Computed values

[DFT (r2SCAN)] YSn (Cmcm): bulk modulus B = 68 GPa
[DFT (r2SCAN)] Ge2 Sb1 Sc6 Se3 (C2/m): bulk modulus B = 78 GPa